Computed values

| Crystal | Case | Functional | Remark | Shortest bond from adsorbate Cu to surface Al [Å] | Shortest bond from adsorbate Cu to surface Cu [Å] | Shortest bond from adsorbate O to surface Al [Å] | Shortest bond from adsorbate C to surface Al [Å] | Shortest bond from adsorbate F to surface Al [Å] | Longest Cu-O bond length within the adsorbate [Å] |
|---|---|---|---|---|---|---|---|---|---|
| Cu(hfac)2 adsorbed on Al-terminated θ-CuAl2(001) precovered with 10.9 H per nm² | 1.83 nm² cell, hfac: hexafluoroacetylacetonate | rev-vdW-DF2 | the surface itself rearranges; the layer rearranges into a higher form than its reference, and a lower one may exist; it may split as it lands | 2.38 | 2.54 | 1.75 | 2.08 | 2.25 | 2.18 |